Computed values

1T-TiSe2, pressurized to 1.5 GPa | PBE+D3(BJ) | a-axis lattice constant 3.454 Å | cell length c 5.766 Å | D_calc 5.736 g/cc | average nearest-neighbour interatomic distance 2.531 Å | shortest Ti nearest-neighbour distance 2.531 Å | maximum distance from Ti to its first-shell neighbors 2.531 Å; vs measured: TiSe2 (hexagonal, P-3m1) at ambient pressure: a = 3.53 Å, density 5.26 g/cm³
IrSbS (Pca21) | PBEsol | E_form -0.54 eV/atom
W3MoSi8 (C2/m) | r2SCAN+rVV10 | calculated bandgap energy 0.00 eV
Ta3TiSi8 (tantalum titanium silicide) (C222), uniaxially strained by +1.2% along [010] | r2SCAN | volume 14.4 Å^3/atom
GaAlBN3 (P3m1) | PBEsol | directional harmonic mean hole mass ⟨1/mh*⟩⁻¹ 0.566 m₀
Sc4O3S3 (P2/m), pressurized to 12 GPa | r2SCAN+D3(BJ) (remark: doubtful: the gap is so narrow that the bands may be crossed or inverted) | calculated bandgap energy 0.12 eV
LiZnPTe4 (I-4) | mBJ (remark: doubtful) | directional harmonic mean hole mass ⟨1/mh*⟩⁻¹ 0.587 m₀
TiNbN2 (titanium niobium nitride) (C2/m), uniaxially strained by -1.5% along [010] | PBEsol | maximum distance from N to its first-shell neighbors 2.184 Å | average lateral strain 0.449 %
Hg2ZnTe3 (mercury zinc telluride) (C2), uniaxially strained by +1% along [100] | PBE | a-axis lattice constant 7.593 Å | b-axis lattice constant 4.877 Å | cell length c 10.33 Å | D_calc 7.390 g/cc | average nearest-neighbour interatomic distance 2.714 Å | shortest Te nearest-neighbour distance 2.690 Å
HfTiS2Se2, sheet, +1.6% biaxial strain in its plane | r2SCAN | average nearest-neighbour interatomic distance 2.517 Å | z_max − z_min of the atomic positions 3.066 Å | shortest Ti nearest-neighbour distance 2.460 Å | maximum distance from Ti to its first-shell neighbors 2.587 Å
TbIrSi2 (terbium iridium silicide) (Immm), uniaxially strained by -1% along [100] | PBE (remark: doubtful) | density of states within about 0.4 eV of the Fermi energy 1.352 states/eV per atom | spin polarization near the Fermi level -72.44 %
Fe6PtPd (P4/mmm) | PET-OMat-S (machine-learned potential) (remark: without LO-TO splitting) | top zone-centre optical mode 268 cm^-1